Simulation summary

Calculations on a neutral In vacancy in InAl5As6 (space group C2) (48-atom simulation cell, with respect to the elemental phases) with TM (remark: doubtful: it includes the strain energy of another functional's geometry) yield an energy of formation of 3.68 eV.
Calculations on neutral S on the Pd site in VPdS2 (space group P-6m2) (36-atom simulation cell, with respect to the elemental phases) with PBEsol yield an energy of formation of 0.59 eV.
With MACE-MPA-0 (machine-learned potential), we obtain for a neutral Sn vacancy (next to 2 Si and 2 Sn) in ordered Sn0.5Ge0.125Si0.375 (space group P1) (32-atom simulation cell, with respect to the elemental phases) an energy of formation of 0.75 eV.
With r2SCAN, we obtain for a neutral Ni vacancy (site 2 of 5) in Co3Ni5 (space group Pmm2) (cobalt-rich, 32 atoms/cell) an energy of formation of 1.46 eV.
Calculations on the neutral F interstitial in Pt3TeS3Se2 (space group P3m1) (36-atom simulation cell, with respect to the elemental phases) with SevenNet-0 (machine-learned potential) (remark: doubtful: it includes the strain energy of another functional's geometry) yield an energy of formation of -0.80 eV.
Calculations on a neutral P vacancy (site 2 of 4) in MnCoP6 (space group C2/m) (32-atom cell, from the pure elements) with MACE-MPA-0 (machine-learned potential) yield an energy of formation of 2.34 eV.
Calculations on neutral vanadium on the Ta site in TaVMn (space group Imma) (36-atom simulation cell, with respect to the elemental phases) with r2SCAN (remark: doubtful) yield an energy of formation of -0.81 eV.
With SevenNet-l3i5 (machine-learned potential), we obtain for a neutral Ga vacancy (3-fold site) in YGa6 (space group P4/nbm) (gallium-rich, 28 atoms/cell) an energy of formation of 0.33 eV.
Calculations on a neutral Y vacancy (site 2 of 3) in Y5S6 (space group C2/m) (sulfur-rich, 33 atoms/cell) with r2SCAN+SOC (remark: doubtful: it includes the strain energy of another functional's geometry) yield an energy of formation of -3.01 eV.
With SOGGA, we obtain for a neutral Pd self-interstitial in PdIn (space group P6/mmm) (indium-rich, 36 atoms/cell) (remark: doubtful: it includes the strain energy of another functional's geometry) an energy of formation of 0.71 eV.
With vdW-DF-cx, we obtain for neutral Te on the Se site (site 1 of 3) in ordered NbSe1.5Te0.5 (space group P-6m2) (36-atom simulation cell, with respect to the elemental phases) (remark: doubtful: it includes the strain energy of another functional's geometry) an energy of formation of 0.70 eV.
With PET-OMat-S (machine-learned potential), we obtain for a neutral B vacancy (site 4 of 4) in B2NP (space group R3m) (32-atom cell, from the pure elements) an energy of formation of 2.82 eV.
Calculations on a neutral Hf vacancy (8-fold site) in Hf2NiSi2 (space group C2/m) (30-atom simulation cell, with respect to the elemental phases) with PBEsol yield an energy of formation of 4.09 eV.
With SevenNet-l3i5 (machine-learned potential), we obtain for a neutral Sr vacancy in ordered Ba0.5Sr0.5Te (space group R3m) (28-atom simulation cell, with respect to the elemental phases) an energy of formation of 3.95 eV.
Calculations on a neutral Se self-interstitial in TaW3Se5Te3 (space group P3m1) (48-atom simulation cell, with respect to the elemental phases) with rVV10 yield an energy of formation of 3.05 eV.
With MACE-MPA-0 (machine-learned potential), we obtain for neutral La on the Ru site in La2RuAgC (space group P4/mmm) (30-atom simulation cell, with respect to the elemental phases) an energy of formation of 3.09 eV.